DFT results

## amorphous-phase InGaZnO$_4$, Ga atom (bonded to 5 O; 3.55 Å from the defect) at an O vacancy holding one H (charge +1; as H on metal; the missing O was bonded to 1 In, 1 Ga and 2 Zn; nearest metals Ga at 2.0 Å, Zn at 2.2 Å, Zn at 2.4 Å, In at 3.0 Å and Ga at 3.1 Å)
r2SCAN results
remark: not checked against measurements; a learned potential made the glass; without the cell's charged background, about 0.2 eV higher per unit of positive charge; with the core hole its sign may differ
initial-state chemical shift of the Ga 1s binding energy from its mean in the defect-free film: 0.06 eV
initial-state Ga 1s core-level binding energy shift relative to the same atom in the defect-free structure: -0.05 eV